Crystal	System	Functional	Vacuum work function [eV]
SrCaAuAg	(110) film, about 8 Å thick	PBEsol	2.77